crystal, case, method, remark, free-surface segregation energy from a substitutional site in bulk Mo (negative if bound) (solute left where the cleavage finds it) [eV]
rhenium at the Σ17 (530)[001] symmetric tilt boundary of bcc Mo, one solute atom per 0.87 nm², r2SCAN, not checked against measurements, 0.20